Computed values

compound & symmetry & case & functional & remark & result \\
\hline
MnCu4Sn (111) & F-43m, no. 216 & top layer half a layer of Sn, then Cu and, on the other side, top layer half a layer of Sn, then 3 Cu & r2SCAN meta-GGA & - & average surface formation energy 1.47 J m⁻²; isotropic part of the mean tensile surface stress 1.5 N/m \\
Lu4Zr3O12 & P1 & Hf on Lu's site, site 1a at 0 0 0, in the growth that favours it most & r²SCAN with HSE06 band edges & further charges may be stable & formation energy (charge +1, Fermi level at VBM) -4.60 eV; formation energy (charge -1, Fermi level at VBM) 5.61 eV \\
BaSe2 & C2/c & I on Se's site, in the growth that favours it most & r²SCAN+rVV10 with HSE06 band edges & - & formation energy (charge +1, Fermi level at VBM) 0.40 eV; formation energy (charge -1, Fermi level at VBM) 1.87 eV \\
Sr3CaHf4O12 & Pm & O vacancy, site 1b at 0.07 0.5 0.51 & r²SCAN with HSE06 band edges & further charges may be stable & 300 K emission peak width (FWHM) for capture of a VBM hole by the +1 charge state 0.61 eV \\
monoclinic Ga2O3 & - & lithium interstitial defect paired with a lithium dopant on a gallium site & HSE06 hybrid DFT & - & association energy for (Li_Ga–Li_i)⁺ from Li_Ga⁰ + Li_i⁺ (energy released on pairing) 0.81 eV; association energy for (Li_Ga–Li_i)⁰ from Li_Ga⁻ + Li_i⁺ (energy released on pairing) 1.17 eV; association energy for (Li_Ga–Li_i)⁻ from Li_Ga²⁻ + Li_i⁺ (energy released on pairing) 1.77 eV \\
TiGeO4 & P2_1/c, no. 14 & germanium on the titanium site, in the growth that favours it most & r²SCAN with HSE06 band edges & Its formation energy is below zero at every Fermi level, so either the crystal takes up this defect in bulk, or a competing phase that would limit it isn't listed & defect formation energy E^f for a mid-gap Fermi level -0.30 eV \\
CaPdIn2 & Cmcm & (001) surface, ending in In over CaPd & r2SCAN meta-GGA & - & surface relaxation Δz of the outer In atoms (relative to the slab center, outward positive) -0.05 angstrom \\
C-type Y2O3 & - & nitrogen dopant on an oxygen site paired with a fluorine dopant on an oxygen site & HSE06 hybrid DFT & shallow levels aren't counted & minimum stable defect charge q -2 e \\